Computed values

[DFT-r2SCAN] ferroelectric orthorhombic hafnium dioxide, titanium-hydrogen pair (Ti_Hf–H_i), charge state 0, C1 symmetry: length of the defect's H-O bond = 0.971 Å, H···A distance (A = nearest acceptor faced by the defect H, here O) = 2.074 Å, total magnetic moment (spin contribution) = 1 μ_B
[RPBE at r²SCAN's lattice] rutile germanium oxide in No. 136, silicon-hydrogen pair (Si_Ge–H_i), defect charge +1, Cs point symmetry: length of the defect's H-O bond = 0.998 Å, H···A distance (A = nearest acceptor faced by the defect H, here O) = 1.874 Å, interatomic distance d_Si–O from the defect Si, averaged over 3 adjacent O atoms = 1.752 Å